First-principles data

crystal, space group, theory, wavelength (dip in reflectance) [nm], reflectance (dip in reflectance) [%]
V4WMo3, Pmmm, r²SCAN, 410, 54
YScZn2Sn2, P63/mmc, r²SCAN, 410, 45
fluorite-type samarium dihydride, -, r²SCAN, 750, 1
hexagonal Ho-Ni-Pb compound Ho5NiPb3, P6_3/mcm, r²SCAN, 550, 44
Pd3AuP8, R-3, r²SCAN, 620, 51
Li2La2Si3, Cmcm, r²SCAN, 490, 45
Na15Pb4, I-43d, r²SCAN, 420, 47
hexagonal Y-Mg-Al compound YMgAl, P-62m, r²SCAN, 620, 60
HfZr3Sb4, P3m1, r²SCAN, 500, 41
orthorhombic chromium manganese boride (CrMnB4), Immm, r²SCAN, 550, 46
tetragonal Sr-Y-Au compound SrY4Au5, P4/mmm, r²SCAN, 460, 29
Ti8Ga4CN3, P-3m1, r²SCAN, 700, 51